First-principles data

Calculations on SiH3(NMe2) adsorbed on hydroxylated monoclinic HfO2(-111), with 2.3 terminal OH and 2.3 bridging OH per nm² (undissociated, 0.76 molecules/nm²) with r²SCAN+rVV10 yield a surface distortion energy of 1.38 eV, an adsorbate preparation energy of 2.59 eV, an adsorbate-surface interaction energy E_int at the adsorbed geometry of -5.50 eV and an E_c^nl contribution to E_ads of -0.55 eV.

With HSE06-D3//r²SCAN+rVV10, we obtain for BiPh3 adsorbed on hydroxylated α-Al2O3(0001), with 15.3 bridging OH per nm² (undissociated, 0.73 molecules/nm²) (remark: not checked against measurements) an adsorption energy E_ads (negative = exothermic) of -1.38 eV.

With HSE06, we obtain for the (Y(Al)–H(i)) defect complex in wurtzite aluminium nitride (lowest formation energy configuration for each q) (remark: not checked against measurements) a change in defect formation energy at -1.5% volumetric strain under hydrostatic deformation, charge state -1, Fermi level at the VBM of 324 meV, a change in defect formation energy at +1.5% volumetric strain under hydrostatic deformation, charge state -1, Fermi level at the VBM of -317 meV, a formation enthalpy change of the defect in charge state -1 with -2% equibiaxial strain in the (001) plane, Fermi energy at the valence-band edge of 821 meV, a formation enthalpy change of the defect in charge state -1 with +2% equibiaxial strain in the (001) plane, Fermi energy at the valence-band edge of -865 meV, a formation energy at -1% strain under [100] uniaxial stress relative to the unstrained crystal, charge state -1, energetically most favourable orientation, Fermi level at the valence band maximum of 113 meV and a formation energy at +1% strain under [100] uniaxial stress relative to the unstrained crystal, charge state -1, energetically most favourable orientation, Fermi level at the valence band maximum of -176 meV.

With transition-state theory on RPBE//r²SCAN+rVV10, we obtain for the etch step (*N)SiF3 + HF(g) + NH3(g) → *NH + NH3(g) + SiF4(g) (HF breaking the last Si-N back bond, with NH3 as the proton's relay; once the site has reacted with 2 HF; the site also has a dative bond) on β-Si3N4(0001) with 6.0 × 10^14 cm⁻² NH2 and 6.0 × 10^14 cm⁻² NH (periodic surface cell, 1.50 nm² in area) (remark: r2SCAN+rVV10 missed its lab check on barriers; the reference surface relaxed to a lower form) a common logarithm of the elementary-step rate constant in s⁻¹ at 25 °C, referenced to the adsorbed state of -2.3, a common logarithm of the elementary-step rate constant in s⁻¹ at 250 °C, referenced to the adsorbed state of 3.9 and a common logarithm of the elementary-step rate constant in s⁻¹ at 600 °C, referenced to the adsorbed state of 7.2.